DFT results

Formula; Space group; Case; Method; Remark; Result
α-Al2O3; R-3c; C on Al's site, neutral, 1 unpaired electron, C relaxed off the site, averaged over directions; PBEsol (partly with r2SCAN force constants) + T-matrix and Boltzmann transport; "the same calculation in r2SCAN missed its lab check; leaves out scattering by the defect's spin or reorientation"; "300 K lattice thermal conductivity at a defect density of 1E17 cm-3 36.5 W/m·K; lattice thermal conductivity at 300 K for a defect concentration of 1 × 10¹⁸ cm⁻³ 36.4 W/m·K; κ_L at 300 K with 1 × 10¹⁹ defects/cm³ 35.7 W/m·K; κ_latt(300 K) at a defect concentration of 1×10²⁰ cm⁻³ 30.7 W/m·K; lattice thermal conductivity κ_L (300 K, 1e21 defects/cm³) 18.8 W/m·K"
layered hexagonal (held flat) GaN with Li on 4.17% of the cation sites and Zr on 8.33% of the cation sites; -; stress-free, one quasi-random Ga42Zr4Li2N48 cell; r2SCAN+rVV10; -; "effective number of nearest neighbors of N 3.7; average length of bonds to N 1.965 Å"
anatase polymorph of TiO2 with 2 O-site vacancies and substitution of 4 Ti by La per 8 formula units; -; lowest-energy configuration in the search, zero-stress geometry, symmetry P21/c, a ≤ b along the parent anatase axes, single-domain crystal at constant strain, 0 K; PBEsol; "the same calculation in r2SCAN+rVV10 missed its lab check; the anatase cell is probably only metastable; the anatase cell is partly reconstructed"; "average total (electronic + ionic) dielectric constant 13.6; ε_s along a 12.7; b-axis static dielectric constant 15.1; static ε_r along c 13.0"
organosilicate glass (SiCOH) with CH3/Si = 1 (Si22C22O33H66 model); -; one HCl molecule, at the bottleneck in one periodic cell, closest contact 2.29 Å between H of the gas and H of the glass, opening centred 1.46 Å from the nearest atom of the undisturbed structure; transition-state theory on r2SCAN+rVV10; "not checked against measurements; the glass is a bond-switching model; may hold only below about 10^5 Pa; the top is approximate, as no saddle converged; uncertain by an order of magnitude or more; a real film may be far more permeable"; log10 P at 25 °C for that cell (dilute-gas permeability P in mol/(m·s·Pa)) -15.9
silicon; -; S(Si)-Cl(i), net magnetization 0 μB (q = +1), 1 μB (q = 0); HSE06; "it has rearranged away from the named sites; one vibration describes it poorly; from an extrapolated curve; such values missed their lab check"; Huang–Rhys factor in charge state 0, starting from the geometry of charge state +1 21
gas-phase reaction GeH3(OSiMe3) → GeH2 + SiMe3(OH); -; -; transition-state theory on PBE0-D3(BJ); not checked against measurements; "log10 k∞ (s⁻¹) at 200 °C -13.0; log10 k∞ (s⁻¹) at 300 °C -8.4; log10 k∞ (s⁻¹) at 400 °C -5.2"
the gas-phase reaction SiF2(OH)2 → SiF(OH)2 + F; -; -; a collision-limit estimate on PBE0-D3(BJ); not checked against measurements; "log10(k∞,max/s⁻¹) at 200 °C -54.9; log10(k∞,max/s⁻¹) at 300 °C -42.3; log10(k∞,max/s⁻¹) at 400 °C -33.4"
near-interface trivalent silicon (two Si back bonds, one O back bond), SiO2 on Si(001); -; 1.2 Å into the Si from interface 1, total charge 0, reaction: Si• + NH3 → Si-NH2 + H; LC-ωPBE; "one path at one site in one model; the released atom ends up bonded, not free; an end point may not be fully relaxed; more than one step, with one saddle converged; the path dips below its end; not checked against measurements"; reverse energy barrier 0.57 eV